DFT results

1. TiTe (P4/nmm), sheet, 3 layers: HISS DOS within ~0.2 eV of E_F 0.399 states/eV per atom
2. CdLi₂SSe₂SiTe (Cm): MACE-MPA-0 (machine-learned potential) mixing energy relative to Li₂CdSiSe₃Te and Li₂CdSiS₃Te in the Cm structure -3.512 meV/atom
3. ordered YSc₁.₅In₁.₅N₄ (P-4m2), neutral yttrium antisite on the indium site (site 1 of 3), 32-atom cell, from the pure elements: LDA (remark: doubtful: it includes the strain energy of another functional's geometry) defect formation energy -4.59 eV
4. ordered Sr₀.₅Ca₀.₅Au₂Al (C2/m): PET-OMat-S (machine-learned potential) bulk modulus K 52 GPa
5. epsilon-FeSi (P213), (001) surface, 4.4 Å film: PBEsol max. atomic spin moment m_s 1.875 μ_B
6. Ba₄CuMg₂Rh (P-6m2), neutral magnesium antisite on the copper site, 32-atom cell: PBEsol DOS within ~0.4 eV of E_F 1.002 states/eV per atom
7. MnS₄Ti (P2/m): r2SCAN DOS within ~0.2 eV of E_F 0.077 states/eV per atom, spin polarization P close to the Fermi level 58.04 %, max. atomic spin moment m_s 3.050 μ_B
8. Rb₂Se₅(010) surface (C2/m), 17.0 Å film: WC VBM depth below vacuum 4.33 eV
9. GeNi₂RhSc₃Si₂ (Pm): r2SCAN E_form -0.94 eV/atom
10. Cr₂Mo (Fd-3m), neutral molybdenum antisite on the chromium site, 24-atom cell: PBEsol DOS within ~0.4 eV of E_F 1.301 states/eV per atom
11. Co₂GaIr(110) surface (F-43m), 8.2 Å film: PBEsol magnetization M 0.90 μB/atom
12. CaSn2O3 (Pnma), N substituting for O (site 2 of 2), 8.33% N: r2SCAN+D3(BJ) total spin moment m_s of the cell 1 μ_B, max. atomic spin moment m_s 0.443 μ_B
13. NbNi₃ (Pmmn): LDA DOS within ~0.2 eV of E_F 0.654 states/eV per atom
14. ZrTiCoPd, (110) film, about 8 Å thick (on the ordered crystal's own axes), with Ir for the outermost Co: SCAN+rVV10 workfunction 4.17 eV
15. Ru₂WZn(110) surface (P4/mmm), 6.5 Å film: vdW-DF3-opt1 (remark: doubtful: it includes the strain energy of another functional's geometry) surface energy 2.66 J m⁻²
16. BaIn₅Pt (P4/mmm): r2SCAN unit-cell edge length a 4.845 angstrom, c-axis length 7.847 angstrom